r2SCAN meta-GGA predicts that the Zn_In defect (site 3 of 4) in AlIn4P4As (space group Imm2) (sublattice concentration 1/12) has an a-axis length of 4.083 angstrom, a unit-cell parameter b of 4.126 angstrom, a cell parameter along the c axis of 29.32 angstrom, a mean dopant–neighbour distance over the 4 closest atoms of 2.389 angstrom and a change in average atomic volume of -1.699 %.
MS-PBEl predicts that a CrMo(1 1 0) slab (space group Pm-3m) (6.3-Å-thick slab) has a workfunction of 4.60 eV.